BiSb3Te6 (Pm), 2D form, 2-layer stack
functional: r2SCAN+D4
E_vac − E_CBM: 4.25 eV

RuNi (R-3m), (10-10) surface, 5.2 Å film
functional: GGA-PBE
calculated energy band gap: 0.00 eV